rev-vdW-DF2 gives the band of the Ru-C stretch of C bonded to O and Ru (one mode per cell) at the reacting site after the step O-Ru(C5H5)(CO)2* + H2O → O-Ru(OH)(CO)2* + CpH (earlier: RuCpEt(CO)2 binds at O-H and loses Et as C2H6) on α-cristobalite SiO2(101) with 4.9 single silanols per nm² (1.6 nm² cell) (remark: not checked against measurements; the product may have lower forms) an infrared intensity (per cell, field normal to the surface) of 1.0 km/mol.
r2SCAN+rVV10 predicts that the reaction As-Se + HCl → As-Cl + H-Se of one molecule with one As-Se bond in amorphous As2Se3 (at one 2.42 Å bond picked for a low transition state, with the attacked As bonded to 3 Se, and the leaving Se to 2 As at an angle of 105° to the bond) (remark: a learned potential made the glass; the attacked bond doesn't fully break) has a zero-point correction to the transition-state energy (relative to the free gas and the empty glass) of 0.01 eV and a zero-point correction to the reaction energy (from the free gas and the empty glass) of 0.03 eV.
r2SCAN-D4/SMD//B3LYP-D4 gives Ga–N bond cleavage in Ga(OH)F(H2O)-NHGa(OH)2(H2O) (a cluster model of GaN) by F⁻ in aqueous solution (3 further explicit waters, etchant at 1 mol/L, a path on which the metal first binds the new group) (remark: this method missed its lab check; the metal has fewer neighbors than in many solids, so may react far more easily than its film; the metal may hold too few waters; ωB97M-V's barriers on metals are below measured ones; forms with a further bridge, which can be much lower, were left out) a Gibbs energy barrier at 25 °C (largest rise from the reactants or any minimum reached first) of 51.5 kJ/mol and a log10 of the Eyring rate per bond in s⁻¹ (25 °C, 1 mol/L of etchant) of 3.8.
HSE06 predicts that Hf-site Mg in hafnium(IV) oxide (space group Pca21, orthorhombic) (net spin 1 μB at charge -1 and 0 μB at charge -2) (remark: one charge is never the lowest (negative U); such barriers missed their lab check, and real ones can be far lower) has a classical capture barrier from the configuration-coordinate curves (electron capture at charge -1) of 2.49 eV.
r2SCAN predicts that Be substituting for Si at an undissociated 60° dislocation in elemental silicon (space group Fd-3m, cubic) (Burgers vector 1/2⟨110⟩, line along ⟨110⟩, glide plane (111), core structure: glide set, with a 5/7 ring and its core atoms paired along the line, one defect per 15.4 Å of line) (remark: this method missed its lab check) has a binding energy to the dislocation (positive if they attract, charge 0) of 1.26 eV and a binding energy to the dislocation (positive if they attract, charge -2) of 0.47 eV.
RPBE+D4 predicts that O diffusion along the coherent interface of Cu(111) with two sheets of h-BN (matched at 1:1 surface cells, rotated by 0°, BN strained by 0.7% and 0.7%) (remark: the same calculation in r2SCAN missed its lab check; an idealized interface) has a segregation energy from its most stable site in bulk Cu (negative if bound) of -2.43 eV.
r2SCAN gives an O atom (bonded to 1 In and 3 Zn; 3.69 Å from the defect) at interstitial H (charge -1; as a hydroxyl; nearest metals Zn at 2.5 Å, Zn at 2.6 Å, In at 2.8 Å, Ga at 3.0 Å and In at 3.2 Å) in amorphous phase of In-Ga-Zn-O with 2:1:3 cation stoichiometry (remark: not checked against measurements; a learned potential made the glass; it may ionize in a larger cell; metals trap two of the electrons, and in HSE06 such forms are almost never as stable as charge +1; includes a lasting rearrangement of the glass; without the cell's charged background, about 0.2 eV higher per unit of positive charge; with the core hole its sign may differ) an initial-state O 1s binding-energy shift (relative to its element's mean in the defect-free film) of -0.07 eV and an initial-state O 1s binding-energy shift (relative to the same atom without the defect) of -0.22 eV.
r2SCAN on HSE06 geometries predicts that Ge-site Fe in rutile germanium(IV) oxide (charge -1, spin 5/2, about D2h symmetry, nucleus: Ge with 6 O at 1.84 to 1.93 Å, 2.87 Å from the atom with the most spin, mean of 2 alike) has a quadrupole coupling eQVzz/h of ⁷³Ge of -23.4 MHz and a net spin on the atom (in its Voronoi cell) of 0.004 electrons.